revTPSS predicts that the (010) surface plane of MgCdZn<sub>2</sub>O<sub>4</sub> (Amm2) (4.0 Å film) (remark: doubtful: it includes the strain energy of another functional's geometry) has a γ<sub>surf</sub> of 2.60 J m⁻².
DFT-PBE gives the (100) surface plane of Ga<sub>4</sub>AlAs<sub>5</sub> (Imm2) (6.0 Å film) (remark: doubtful: it includes the strain energy of another functional's geometry) a γ<sub>surf</sub> of 0.63 J m⁻².
DFT-PBEsol gives the (001) surface plane of Ru<sub>2</sub>Rh (C2/m) (6.1 Å film) a γ<sub>surf</sub> of 2.85 J m⁻².
DFT (LDA) gives the (100) surface plane of WNb (Cmmm) (6.4 Å film) a γ<sub>surf</sub> of 3.88 J m⁻².
DFT-r2SCAN gives the (100) surface plane of Na<sub>2</sub>TeO<sub>3</sub> (Pma2) (21.2 Å film) a γ<sub>surf</sub> of 0.41 J m⁻².
MACE-MPA-0 (machine-learned potential) gives the (100) surface of TiNiGeSi (Pmn21) (3.8 Å film) a γ<sub>surf</sub> of 1.22 J m⁻².
PBE+D3 predicts that the (001) surface of SnS2 (Fd-3m) (5.2 Å film) (remark: doubtful: it includes the strain energy of another functional's geometry) has a γ<sub>surf</sub> of 0.44 J m⁻².
DFT-PBEsol predicts that the (001) surface plane of C49 ZrSi<sub>2</sub> (5.5 Å film) has a γ<sub>surf</sub> of 1.85 J m⁻².
MACE-MPA-0 (machine-learned potential) gives the (100) surface plane of TiWO<sub>5</sub> (Pmn2<sub>1</sub>) (5.7 Å film) a γ<sub>surf</sub> of 0.59 J m⁻².
r2SCAN+rVV10 gives the (110) surface plane of xenotime YPO<sub>4</sub> (I4<sub>1</sub>/amd) (4.9 Å film) a γ<sub>surf</sub> of 1.21 J m⁻².
DFT-PBE predicts that the (001) surface plane of cristobalite-type GeO<sub>2</sub> (P4<sub>1</sub>2<sub>1</sub>2) (7.3 Å film) has a γ<sub>surf</sub> of 1.36 J m⁻².
DFT-PBE predicts that the (010) surface plane of GeSiO<sub>4</sub> (Cc) (8.9 Å film) has a γ<sub>surf</sub> of 1.48 J m⁻².